Simulation summary

| formula | case | method | remark | initial-state In 1s binding energy relative to the average for indium in the defect-free film [eV] | initial-state In 1s core-level binding energy shift relative to the same atom in the defect-free structure [eV] |
|---|---|---|---|---|---|
| non-crystalline InGaZnO₄ | In atom (bonded to 6 O; 3.51 Å from the defect) at an O vacancy (charge +2; the missing O was bonded to 2 Ga and 1 Zn; nearest metals Ga at 2.3 Å, Zn at 2.6 Å, Ga at 3.0 Å, Ga at 3.4 Å and Zn at 3.4 Å) | r²SCAN | not checked against measurements; a learned potential made the glass; without the cell's charged background, about 0.2 eV higher per unit of positive charge; with the core hole its sign may differ | 0.07 | -0.02 |